Calculated properties

According to hybrid DFT (HSE06), TiHg in Pmma, No. 51 has a magnetic moment of 0.73 Bohr magnetons per atom.
According to r2SCAN+rVV10, γ′-trinickel aluminide (biaxially strained by +2.4% in the (110) plane) has a magnetic moment of 0.22 Bohr magnetons per atom. In the lab, unstrained Ni3Al (L12, Pm-3m) shows a saturation moment per atom of 0.0575 μB.
According to DFT (r2SCAN), LiRuBr6 in R-3, No. 148 (remark: not the ground state) has a magnetic moment of 0.37 Bohr magnetons per atom.
At the hybrid DFT (HSE06) level, FePt2Sb in I4/mmm, No. 139 (using the FeRh2Sb cell parameters) shows a magnetic moment of 0.94 Bohr magnetons per atom.
At the DFT (r2SCAN) level, NiRu in P4/mmm, No. 123 (using the NiPt cell parameters) (remark: doubtful) shows a magnetic moment of 1.35 Bohr magnetons per atom.
At the r2SCAN-L level, Nb2CrMn in Fm-3m (on the lattice of Nb2CrRu) shows a magnetic moment of 0.16 Bohr magnetons per atom.
At the DFT (r2SCAN) level, Mn3Fe2RuNi3Ga3 in Imm2, No. 44 shows a magnetic moment of 1.03 Bohr magnetons per atom.
At the PBEsol+SOC level, YCo2Ni2Sn in Cmmm shows a magnetic moment of 0.38 Bohr magnetons per atom.